DFT results

HSE06-D3(BJ)//r2SCAN+rVV10 gives the reaction B(CH3)3(g) → B(CH3)2* + CH3* (dissociative adsorption) at the two atoms of one dimer (bare Si and bare Si) on otherwise H-passivated Si(001)-(2 × 1) surface (lateral cell size 2.36 nm²) (remark: not checked against measurements) an initial-state adsorption energy ΔE_ads (negative if energetically favourable) of -0.49 eV and a ΔE_rxn (separated reactants → product) of -2.29 eV.